| crystal | space group | system | theory | remark | result |
|---|---|---|---|---|---|
| MgTa2O6 | P42/mnm | - | HSE | - | electronic contribution to the dielectric constant 4.36; lowest optical phonon frequency at Γ 28 cm^-1; highest zone-centre phonon wavenumber with the longitudinal-optical (LO) correction 903 cm^-1 |
| orthorhombic Ni₃B | Pnma, #62 | - | LDA | - | net magnetic moment μ 0.00 μ_B/atom |
| LiPt3B | P-62m | (21-31) surface | r²SCAN | - | E_surf 1.75 J/m² |
| triclinic Rb₂Se₂O₅ | P1, #1 | - | r²SCAN | - | density 3.55 g cm⁻³; E_hull (compound itself excluded from the hull) -11 meV atom⁻¹; E_coh 3.63 eV atom⁻¹ |
| ZrFe3Ge2 | P6/mmm | - | r²SCAN | - | formation energy from the elements -0.26 eV atom⁻¹ |
| CuAl7W12O48 | P1 | - | r²SCAN | - | density 5.15 g cm⁻³; E_hull (compound itself excluded from the hull) 28 meV atom⁻¹; E_coh 6.32 eV atom⁻¹ |
| orthorhombic Sc₆MnRu₅ | Immm, #71 | (101) slab | r²SCAN | - | E_surf 1.91 J/m² |
| monoclinic Lu₂WO₆ | P2/c, #13 | - | DD-r2SCANH with spin-orbit coupling | - | calculated band gap E_g 5.38 eV |
| monoclinic Ca₂Pd₉As₃ | C2/c, #15 | - | r²SCAN | - | average volume per atom 16.8 Å³/atom |
| cubic NdNi₄In | F4̄3m, #216 | - | r²SCAN | - | shear modulus of elasticity 48 GPa; Young's modulus E 130 GPa |
| YAsTe | Pnma | - | r2SCAN+rVV10 | - | density 6.42 g cm⁻³; E_hull (compound itself excluded from the hull) -47 meV atom⁻¹; E_coh 4.69 eV atom⁻¹ |
| Sr2Cu2In | R-3m | - | r2SCAN+rVV10 | the magnetic order is undecided | largest local moment 0.01 Bohr magnetons; saturation magnetisation μ_0M_s 0.02 T; absolute value of the spin polarization at E_F 16 % |
| orthorhombic YTl₂ | Cmmm, #65 | - | r²SCAN | - | density 10.32 g cm⁻³; E_hull (compound itself excluded from the hull) 5 meV atom⁻¹; E_coh 3.13 eV atom⁻¹; DOS at the Fermi level 0.46 per eV per atom |
| tetragonal Sr₃Ga₂O₆ | I4/mmm, #139 | - | HSE06+D3 | - | calculated band gap E_g 3.03 eV |
| monoclinic Ag₃CuIr₄(SO₄)₈ | C2/m, #12 | - | HSE | - | net magnetic moment μ 0.00 μ_B/atom |
| Ni2CrTe3 | P21/m | - | r2SCAN+rVV10 | - | Wulff shape elongation 1.06; flatness of the Wulff construction 3.22; relative area of the most exposed facet family in the Wulff construction 58 %; average surface energy γ_avg of the Wulff particle 0.43 J/m²; formation energy ΔE_f for a 5 nm crystallite -0.143 eV atom⁻¹; ECS sphericity 0.73 |